First-principles data

Al substituting for Ir at the Σ3 (112)[1-10] symmetric tilt grain boundary in CsCl-type IrAl, one antisite atom per 0.88 nm² / DFT (PBEsol) (remark: not checked against measurements) / E_seg at the most stable segregation site, relative to a substitutional site in bulk IrAl (negative if bound) -1.08 eV